DFT results

tetragonal nickel manganese oxide NiMn$_4$O$_5$ (I4/m), element: O / harmonic phonons (r2SCAN+U, with PBEsol+U's Born charges) / one-dimensional root-mean-square displacement of oxygen at 0 K from r2SCAN+U 0.0569 angstrom / one-dimensional root-mean-square displacement of oxygen at 298 K from r2SCAN+U 0.078 angstrom